Task: estimate the r2SCAN meta-GGA result for the CdMgSe2 (11-20) surface in #160 (6.5 Å thick).
Answer: average nearest-neighbor distance ⟨dNN⟩ 2.546 Å, vertical distance between the film's topmost and bottommost nuclei 4.652 Å and shortest interatomic distance 2.504 Å

Task: estimate the DFT (PBE) result for OsCuO3 in #167.
Answer: cell length a 5.184 Å, unit-cell edge length c 13.71 Å, density 9.424 g/cm³, average nearest-neighbor distance ⟨dNN⟩ 1.945 Å and average bond length from Os to its 6 closest atoms 1.995 Å